First-principles data

Crystal, Space group, System, Method, Result
Pt₂NiCu₃, "P-3m1, #164", (0001) plane strained biaxially by +2%, MACE-MPA-0 (machine-learned potential), E_strain 10.54 meV atom⁻¹; average in-plane stress (tensile positive) 5.976 GPa
Si₂CN₄, "Aea2, #41", (001) plane strained biaxially by +2.4%, PW91, E_strain 16.71 meV atom⁻¹; average in-plane stress (tensile positive) 8.395 GPa
Sc₄InN₅, "C2/m, #12", (001) plane strained biaxially by +1.6%, PET-MAD-S 1.6 (machine-learned potential), E_strain 7.175 meV atom⁻¹; average in-plane stress (tensile positive) 5.975 GPa
wurtzite ZnO, P63mc, -1.6% uniaxial strain along [1-100], MACE-MPA-0 (machine-learned potential), E_strain 1.141 meV atom⁻¹; uniaxial stress σ (positive in tension) -1.817 GPa
B3 aluminum monophosphide, -, uniaxial [110] strain of +1.2%, GFN1-xTB (tight binding), E_strain 0.922 meV atom⁻¹; uniaxial stress σ (positive in tension) 1.124 GPa
cristobalite-type boron orthophosphate, "I-4, #82", uniaxial [100] strain of -0.5%, DFT-r2SCAN, E_strain 0.223 meV atom⁻¹; uniaxial stress σ (positive in tension) -0.631 GPa
BiSbSTe₂, "Pm, #6", (001) plane strained biaxially by +2.25%, DFT-PBEsol, E_strain 5.796 meV atom⁻¹; average in-plane stress (tensile positive) 1.301 GPa
RuPt, "P-6m2, #187", "under biaxial strain of +3% in the (11-20) plane, other dimensions fixed", PET-OMat-S (machine-learned potential), E_strain 45.77 meV atom⁻¹; average in-plane stress (tensile positive) 15.30 GPa